{"formula": "bare anatase TiO₂(101)", "case": "ligand transfer O* + SOCl2 → O-SOCl* + Cl*, which hands Cl to a top Ti atom (originally bonded to 5 O), 1.55 nm² supercell", "xc": "ωB97M-V//r2SCAN+rVV10", "remark": "not checked against measurements", "adsorption energy of the unreacted molecule (negative = exothermic) [eV]": -0.89, "energy of the product relative to the separated reactants [eV]": -1.38, "reaction energy relative to the separated reactants, at the most favorable site found [eV]": -2.07}
{"formula": "Sc-doped polar orthorhombic Hf₀.₅Zr₀.₅O₂ (Pca2₁) with Sc on 6.25% of cation sites and charge-compensating vacancies on 1.56% of O sites", "case": "(111) thin film under 0% epitaxial strain, equal biaxial, one Hf₁₅Zr₁₅Sc₂O₆₃ SQS supercell, single-domain, Cartesian 1 along the longest lattice vector of the polar cell, 3 along +P with fluorite as the zero of polarization", "xc": "DFT-LDA", "remark": "not checked against measurements", "elastic constant C11 [GPa]": 401, "elastic constant C22 [GPa]": 397, "elastic constant C33 [GPa]": 393, "elastic constant C23 [GPa]": 138, "elastic constant C13 [GPa]": 132, "elastic constant C12 [GPa]": 167}